Calculated properties

Crystal & Case & Method & Remark & Electron affinity [eV] \\
\hline
Sn2NBr & free-standing 2D crystal, uniaxial strain ε_yy = -0.8%, y in-plane and ⊥ shortest lattice vector & GGA-PBE & - & 4.74 \\
Hf4SeS7 & free-standing 2D crystal & GGA-PBEsol & - & 5.23 \\
As2Te3 & sheet & r²SCAN & - & 4.24 \\
Ga3TeSeS & sheet, +0.75% biaxial strain in its plane & PBE0@PBE & - & 3.36 \\
Pt4S5Te2Se & sheet & GGA-PBEsol & doubtful & 4.19 \\
WSeTe & free-standing 2D crystal, biaxial in-plane strain ε = +2.4% & GGA-PBEsol & doubtful & 4.19 \\
InSb3Se3Te3 & sheet, on the lattice of BiSb3Se3Te3 & r²SCAN & doubtful & 4.82 \\
BiSbTe3 & free-standing 2D crystal & r²SCAN & - & 4.21 \\